First-principles data

Pb2ZrSnO6 (R3m) / PBE / calculated VBM–CBM gap 2.97 eV
AlBNP (P3m1), -3% biaxial strain in the (0001) plane / r²SCAN / calculated VBM–CBM gap 1.07 eV
monoclinic AlTlRb6O6 (Cm) / HSE06@PBE / calculated VBM–CBM gap 2.82 eV
HfSiO4 (I41/amd), +2.25% shear strain between [100] and [001] / HSE06@PBE / calculated VBM–CBM gap 7.25 eV; vs measured: unstrained HfSiO4 (amorphous): band gap = 6.0 eV